First-principles data

Within DFT (PBE), Zn2STe in P3m1, trigonal (P3m1 order with 12% unlike pairs) is found to have an E_form of -0.57 eV/atom.

MgIn2SnO6 in P-6m2 was studied in DFT (PBEsol), where its E_form equals -1.76 eV/atom.

InSbSe3 in R3m (at 8 GPa) was studied in r2SCAN meta-GGA, where its DOS within ~0.2 eV of E_F equals 0.338 states/eV per atom.

RbNaO in P4/nmm, tetragonal was studied in DFT (PBEsol), where its cell volume per atom equals 22.3 Å^3/atom.

Within DFT (PBEsol), In2GaAs3 in P3m1, trigonal (+4.5% biaxial strain in the (0001) plane) is found to have a cell volume per atom of 28.1 Å^3/atom.

BiMn3F12 in Im-3m, cubic was studied in PBE+U, where its unit-cell edge length a equals 8.159 Å.

Within revTPSS, Ru6AgNi in P-6m2, hexagonal (remark: doubtful: it includes the strain energy of another functional's geometry) is found to have an E_form of 0.37 eV/atom.

Within DFT-LDA, HfSnS4 in P-3m1 is found to have a calculated bandgap energy of 0.65 eV.

Within PET-MAD-S 1.6 (machine-learned potential), Cd2C in Fm-3m, cubic is found to have a G_VRH of 38.94 GPa, an E_Hill of 103.0 GPa, a second-order elastic constant C11 of 198.5 GPa, a second-order elastic constant C12 of 45.65 GPa, a second-order elastic constant C44 of 23.91 GPa and a ν (Hill average) of 0.322.

Within r2SCAN+rVV10, InBAsSb in R3m is found to have a unit-cell edge length a of 3.303 Å, a unit-cell parameter c of 27.28 Å, a mass density of 6.229 g/cc and a nearest-neighbor distance averaged over all atoms of 2.284 Å.

Within DFT (PBE), Au2HgInSn in P-6m2 is found to have a cell volume per atom of 24.6 Å^3/atom.

Within MACE-MPA-0 (machine-learned potential), anti-Ruddlesden-Popper Ca4Sb2O in I4/mmm, tetragonal is found to have an E_form of -1.67 eV/atom.

Within PBE+D3(BJ), bismuth monoselenide in F-43m, cubic is found to have a DOS within ~0.2 eV of E_F of 0.722 states/eV per atom, an average v_F of 6.268 10⁵ m/s and a ΔE (vs. P-3m1 phase) of 468.4 meV atom⁻¹.

Within PET-MAD-S 1.6 (machine-learned potential), Zn2SeTe in P3m1, trigonal (remark: without LO-TO splitting) is found to have a maximum zone-center phonon frequency (no LO-TO splitting) of 207 cm-1.

1T-platinum ditelluride was studied in DFT-LDA, where its electronic density of states at the Fermi level N(E_F) equals 0.454 states/eV per atom.

PbCa3O4 in C2/m, monoclinic was studied in DFT (PBEsol), where its avg. NN distance at the Pb site (6 neighbors) equals 2.558 Å.